Simulation summary

hybrid DFT (HSE06) run on tetragonal WTiO4 [I4_1md, No. 109], (110) facet, 7.1 Å film (remark: doubtful) finished: calculated Eg (direct) = 0.602 eV
PET-MAD-S 1.6 (machine-learned potential) run on Fr2ThI6 [P-3m1] finished: V/N = 51.6 Å3/atom
DFT (PBEsol) run on tetragonal V8Ni [I4/mmm, No. 139] finished: K0 = 204 GPa
DFT (r2SCAN) run on trigonal MgPd3Cu2 [P-3m1, No. 164] finished: length of lattice vector a = 4.275 Å, cell parameter along the c axis = 5.246 Å, ρ = 9.412 g/cm3, nearest-neighbor distance averaged over all atoms = 2.590 Å, shortest interatomic contact = 2.575 Å
DFT (LDA) run on cubic Ca6SnSiNF [F-43m, No. 216] finished: optical absorption threshold at 10 per micron = 0.886 eV, reflectivity R(λ = 589 nm) = 42.13 %, real part of the complex refractive index at 589 nm = 3.465, extinction coefficient κ (λ = 589 nm) = 2.004, real part of the complex refractive index at 193 nm = 0.819, extinction coefficient κ (λ = 193 nm) = 1.279
PET-MAD-S 1.6+D3(BJ) (machine-learned potential) run on orthorhombic Cs3RbCd2Sn2Te8 [P222, No. 16] finished: V/N = 38.0 Å3/atom
HSEsol run on orthorhombic MgHf5Ir6 [Immm, No. 71], (001) facet, 6.5 Å film (remark: doubtful) finished: density of states within about 0.2 eV of the Fermi energy = 0.517 states/eV per atom
r2SCAN+rVV10 run on monoclinic CoNi4Al5 [C2/m, No. 12] finished: formation energy per atom = -0.63 eV/atom
DFT (r2SCAN) run on monoclinic Mg2GaAl2 [P2/m, No. 10], (001) facet, 6.9 Å film finished: surface energy σ = 0.88 J m-2
r2SCAN+rVV10 run on orthorhombic TlOCl [Pmmn, No. 59] finished: V/N = 20.9 Å3/atom
optB88-vdW run on triclinic AuTeH [P-1, No. 2], Bi replacing Te, 1 in 12 finished: substitution energy = 0.65 eV
optB86b-vdW run on orthorhombic CdZn3Se2Te2 [Pmm2, No. 25], Cl replacing Se (next to 4 Zn), 1 in 8 (remark: doubtful: it includes the strain energy of another functional's geometry) finished: substitution energy = 0.72 eV
PBEsol+D3(BJ) run on trigonal KNaGe2As2 [P3m1, No. 156], (11-20) facet, 3.8 Å film finished: E_vac − E_VBM = 3.24 eV
DFT (PBEsol) run on Ce2O2S [P-3m1] finished: length of lattice vector a = 3.900 Å, cell parameter along the c axis = 6.685 Å, ρ = 6.493 g/cm3, nearest-neighbor distance averaged over all atoms = 2.452 Å, shortest interatomic contact = 2.334 Å; vs experimental value: a = 4.008, c = 6.833 Å (La2O3 type), density 6 g/cm³ (293 K)
vdW-DF2 run on tetragonal Pd12Au3Sb [P4/mmm, No. 123], Pt replacing Au (site 1 of 2), 1 in 6 (remark: doubtful: it includes the strain energy of another functional's geometry) finished: substitution energy = 0.24 eV
HSEsol run on CuGaTi2O6 [R3], Co substituting for Cu, 1 in 4 finished: calculated widest band gap in the vicinity of the Fermi level = 1.128 eV, calculated highest occupied to lowest unoccupied eigenvalue gap = 1.128 eV, net spin magnetisation per cell = 2 μ_B, largest on-site spin moment = 2.526 μ_B